Calculated properties

formula & space group & theory & result \\
\hline
HfNi7 & P-6m2 & DFT (r2SCAN) & volume 11.6 Å³/atom \\
tetragonal Na2InScSe4 & I-4, no. 82 & DFT-PBEsol & energy of formation -1.05 eV/atom \\